Calculations on substitutional Ge on the Si site (Ge_{Si}) in Ta2RuSi2 in C2/m, No. 12 (1/12 substitution) with PET-MAD-S 1.6 (machine-learned potential) yield a ΔE_sub of 0.9 eV. Calculations on substitutional Sc on the Hf site (Sc_{Hf}) in ordered Hf0.5Zr0.5Cr2 in F-43m, No. 216 (1/4 substitution) with r²SCAN yield a near-Fermi-level density of states (DOS, window half-width ≈ 0.4 eV) of 0.788 states/eV per atom. Calculations on a (100)-oriented Sr4Au2N surface in I4/mmm, No. 139 (10.1 Å thick film) with rev-vdW-DF2 (remark: doubtful: it includes the strain energy of another functional's geometry) yield an E_surf of 0.5 J m⁻². Calculations on the (10-11) surface of Ta2Nb5Co6 in R-3m (12.6 Å film) with HSE yield a calculated bandgap of 0.0 eV. Calculations on a (010)-oriented Mg3Se2Te surface in Cc, No. 9 (19.4 Å thick film) with HSE yield a calculated direct band gap of 3.317 eV. Calculations on substitutional P on the Si site (P_{Si}) in GeSiC3 in R-3m, No. 166 (1/8 substitution) with MS-B86bl (remark: doubtful: it includes the strain energy of another functional's geometry) yield a ΔE_sub of 1.4 eV. With rVV10, we obtain for substitutional O on the N site (O_{N}) (3-fold site) in h-W2N3 (1/24 substitution) a near-Fermi-level density of states (DOS, window half-width ≈ 0.4 eV) of 0.380 states/eV per atom. Calculations on a neutral Pt vacancy defect (Va_{Pt}) in Zr2VPt in P4/mmm, No. 123 (vs. pure elements, 32 atoms/cell) with SevenNet-l3i5 (machine-learned potential) yield a defect formation energy of 2.3 eV.